DFT results

Within DFT-r2SCAN, orthorhombic RaGe6N8 in Imm2 is found to have a formation energy per atom of -0.34 eV/atom. Within r²SCAN+U, tetragonal PtCoTeO6 in P42nm is found to have a formation energy per atom of -1.09 eV/atom. Within DFT-r2SCAN, tetragonal AgCa2F6 in P42/mnm is found to have a formation energy per atom of -3.18 eV/atom. Ca2Pd4SbAs3 in P-4m2 was studied in DFT-r2SCAN, where its formation energy per atom equals -0.75 eV/atom. Within DFT-r2SCAN, LiPb2CeS4 in P2/m is found to have a formation energy per atom of -1.33 eV/atom. triclinic C6H9N5Pd in P-1 was studied in r²SCAN+rVV10, where its formation energy per atom equals -0.08 eV/atom. Within DFT-r2SCAN, rhombohedral Zn2Hf2C in R-3m is found to have a formation energy per atom of -0.43 eV/atom. orthorhombic Sn6InSr2 in Immm was studied in DFT-r2SCAN, where its formation energy per atom equals -0.31 eV/atom. Zn2GaTe4 in I-42m was studied in r²SCAN+rVV10, where its formation energy per atom equals -0.36 eV/atom. Within DFT-r2SCAN, monoclinic CuPd3Cr in C2/c is found to have a formation energy per atom of -0.12 eV/atom. C10H12Br2CuN4O2 in P-1 was studied in r²SCAN+rVV10, where its formation energy per atom equals -0.17 eV/atom. Within r²SCAN+rVV10, C10H14Br2ClN in P-1 is found to have a formation energy per atom of -0.16 eV/atom.